Calculated properties

Calculations on tetragonal Ru2PtAl3 (P4/mmm, tetragonal) with r2SCAN yield an elastic constant (C11) of 330 GPa, an elastic constant (C12) of 174 GPa, an elastic constant (C13) of 140 GPa, an elastic constant (C33) of 384 GPa, an elastic constant (C44) of 112 GPa and an elastic constant (C66) of 132 GPa.
With r2SCAN, we obtain for monoclinic Ni7Pd3 (C2/m, monoclinic) a states at the Fermi level of 1.15 per eV per atom.
Calculations on trigonal AgUI6 (P-31m, trigonal) with r2SCAN+rVV10 yield a band centre from the valence band top (filled shells, I 5p) of -1.84 eV.
Calculations on monoclinic Mg2ScTa3N6 (C2/m, monoclinic) with r2SCAN yield a unscreened plasma energy of free electrons of 5.01 eV, a least unscreened plasma energy over polarisations of 3.39 eV, a lowest plasmon of 2.43 eV, a width of clear window above plasmon of 0.00 eV, a plasmonic quality −ε1/ε2 at 633 nm of 1.0 and a sunlight absorbed by an opaque piece of 46 %.
With r2SCAN, we obtain for MgHf2In5 (Pbam) a mean Bader charge (Mg) of 1.51 e, a mean Bader charge (Hf) of 0.98 e and a mean Bader charge (In) of -0.70 e.
With r2SCAN+U, we obtain for KMgMoF6 (Imma) an electrons per atom (filled shells, K 3p) of 6.0, a band centre from the valence band top (filled shells, K 3p) of -13.09 eV, an electrons per atom (filled shells, Mo 4d) of 3.8, a band centre from the valence band top (filled shells, Mo 4d) of -2.70 eV, an electrons per atom (filled shells, F 2p) of 5.7 and a band centre from the valence band top (filled shells, F 2p) of -4.40 eV.
With r2SCAN+U, we obtain for triclinic NiFe5(PO4)6 (P1, triclinic) a formation energy of -2.1 eV/atom.
With r2SCAN, we obtain for CaBO2(OH) (P21) a mean Bader basin volume (Ca) of 11.7 Å³, a mean Bader basin volume (H) of 1.8 Å³, a mean Bader basin volume (B) of 1.6 Å³ and a mean Bader basin volume (O) of 16.4 Å³.
With HSE06, we obtain for monoclinic K2BaHg2Se4 (C2/m, monoclinic) a calculated band gap of 1.5 eV.
With r2SCAN, we obtain for monoclinic K3LiPb2O6 (C2/m, monoclinic) a volume of 15 Å³/atom.
With r2SCAN, we obtain for tetragonal FeCoPt2 (I4/mmm, tetragonal) a magnetic moment of 1.5 μB/atom.
Calculations on tetragonal LaPd4Te2 (P42/mnm, tetragonal) with r2SCAN yield a states at the Fermi level of 0.55 per eV per atom.
Calculations on rhombohedral Ti2GeN (R-3m, rhombohedral) with r2SCAN yield a calculated band gap of 0.0 eV.
With r2SCAN+SOC, we obtain for orthorhombic Na2LiMnAs2 (Ibam, orthorhombic) a magnetic anisotropy constant of 0.43 MJ/m³, a magnetic anisotropy energy of 0.33 meV per magnetic atom, a magnetic anisotropy field of 2.9 T, a magnetic hardness parameter of 1.95, a bound on the energy product of 28 kJ/m³ and a spin magnetisation of 0.38 T.
Calculations on triclinic CsMn(CO3)2 (P-1, triclinic) with r2SCAN+U yield a field gradient Vzz (Cs) of -18.4 ×10²¹ V/m², a field gradient's asymmetry (Cs) of 0.15, a quadrupole coupling size (Cs) of 1.53 MHz, a highest NQR line (Cs) of 0.327 MHz, a field gradient Vzz (Mn) of -3.39 ×10²¹ V/m² and a field gradient's asymmetry (Mn) of 0.20.
With r2SCAN+rVV10, we obtain for monoclinic CaLa2YSe4 (P2/m, monoclinic) an elastic constant (C46) of 26.3 GPa.